Calculated properties

[r²SCAN shifted to the HSE06 gap] Rb2SnSi3O9 (P63/m): long-wavelength refractive index = 1.61, electronic dielectric constant = 2.60, n at 589 nm = 1.62, Δn(λ → ∞) = 0.008, birefringence Δn at 589 nm = 0.008, Abbe value = 74
[r²SCAN shifted to the HSE06 gap] Na3Gd2(BO3)3 (Amm2, orthorhombic): long-wavelength refractive index = 1.73, electronic dielectric constant = 2.99, n at 589 nm = 1.75, Δn(λ → ∞) = 0.017, birefringence Δn at 589 nm = 0.018, Abbe value = 54